We ran LDA on Ga4In4P5As3 (P1) (remark: doubtful: it includes the strain energy of another functional's geometry) and found that its formation enthalpy is -0.25 eV per atom.
We ran rev-vdW-DF2 on SbBN2 (P-6m2) and found that its formation enthalpy is 1.70 eV per atom.
We ran PET-OMat-S (machine-learned potential) on FePtPd6 (Cmcm) and found that its formation enthalpy is -0.07 eV per atom.
When InNiO3 (P63/mmc) is calculated with r2SCAN (remark: doubtful: it includes the strain energy of another functional's geometry), the formation enthalpy is -1.37 eV per atom.
When Al3Nb2Sc2 (P6/mmm) is calculated with PET-MAD-S 1.6 (machine-learned potential), the formation enthalpy is -0.41 eV per atom.
When PtSr2SeO6 (C2/m) is calculated with PBEsol, the formation enthalpy is -1.65 eV per atom.
We ran rev-vdW-DF2 on Ge4SSe2Te (Cm) and found that its formation enthalpy is -0.22 eV per atom.
When AlIn4N2As3 (C2) is calculated with LAK (remark: doubtful: it includes the strain energy of another functional's geometry), the formation enthalpy is -0.32 eV per atom.
We ran PBEsol on MoWO6 (P21) and found that its formation enthalpy is -2.12 eV per atom.
We ran r²SCAN+D3(BJ) on BiSb3Se6 (R3m) (remark: doubtful: it includes the strain energy of another functional's geometry) and found that its formation enthalpy is -0.31 eV per atom.
When zirconium(IV) carbide (ZrC) (R3m) is calculated with PBE (remark: doubtful: it includes the strain energy of another functional's geometry), the formation enthalpy is -0.38 eV per atom. Measurements on ZrC (cubic, NaCl-type, Fm-3m) find a formation enthalpy of -184.6 kJ/mol.
We ran r2SCAN on YScO3 (P3m1) (remark: doubtful: it includes the strain energy of another functional's geometry) and found that its formation enthalpy is -3.77 eV per atom.
When Pb6SnSe7 (I4/mmm) is calculated with LDA (remark: doubtful: it includes the strain energy of another functional's geometry), the formation enthalpy is -0.45 eV per atom.
When Sn2Ni3Sb2 (C2/m) is calculated with PET-OMat-S (machine-learned potential), the formation enthalpy is -0.20 eV per atom.
We ran PET-OMAD-S (machine-learned potential) on AuAlSTe (R3m) and found that its formation enthalpy is -0.32 eV per atom.
We ran MACE-MPA-0 (machine-learned potential) on Cd2SSe (P3m1) and found that its formation enthalpy is -0.64 eV per atom.
When GaNi2Nb (P4/mmm) is calculated with PET-OMat-S (machine-learned potential), the formation enthalpy is -0.30 eV per atom.
When NbZr2HfO8 (P-4m2) is calculated with PBEsol, the formation enthalpy is -3.29 eV per atom.
We ran PET-OMat-S (machine-learned potential) on GaInNAs (R3m) and found that its formation enthalpy is -0.10 eV per atom.
We ran MACE-MPA-0 (machine-learned potential) on V2MgCaP4 (P4/mmm) and found that its formation enthalpy is -0.34 eV per atom.
We ran MACE-MPA-0 (machine-learned potential) on Hg4MgO5 (R3m) and found that its formation enthalpy is -0.77 eV per atom.
We ran revPBE on SnSi4Ge5 (Cm) (remark: doubtful: it includes the strain energy of another functional's geometry) and found that its formation enthalpy is 0.07 eV per atom.
When AgAsSe2 (R-3m) is calculated with PET-MAD-S 1.6 (machine-learned potential), the formation enthalpy is -0.08 eV per atom. Measurements on AgAsSe2 (phase not stated) find a formation enthalpy of -54.4 kJ/mol (298 K, EMF).
When NbIr3 (Pm-3m) is calculated with PET-OMat-S (machine-learned potential), the formation enthalpy is -0.59 eV per atom.
We ran PBE on Mg2CdZnO4 (P4mm) and found that its formation enthalpy is -1.86 eV per atom.
We ran SevenNet-0 (machine-learned potential) on FeMoB (Fmmm) and found that its formation enthalpy is -0.26 eV per atom.
When In2Li2SeS3 (C2) is calculated with AM05 (remark: doubtful: it includes the strain energy of another functional's geometry), the formation enthalpy is -0.88 eV per atom.
When delta-tungsten mononitride is calculated with LDA, the formation enthalpy is -0.49 eV per atom. In experiments on it, the formation enthalpy is -24.5 kJ/mol (δ, WC-type, 298 K).
When SrBaF4 (P4/nmm) is calculated with PET-MAD-S 1.6 (machine-learned potential), the formation enthalpy is -4.24 eV per atom.
When RbLiPb2Cl6 (P4/mmm) is calculated with PET-MAD-S 1.6 (machine-learned potential), the formation enthalpy is -1.49 eV per atom.
We ran vdW-DF on PtFeMn (Cm) (remark: doubtful: it includes the strain energy of another functional's geometry) and found that its formation enthalpy is -0.02 eV per atom.
When Sc5YN6 (P2/m) is calculated with PBE (remark: doubtful: it includes the strain energy of another functional's geometry), the formation enthalpy is -1.84 eV per atom.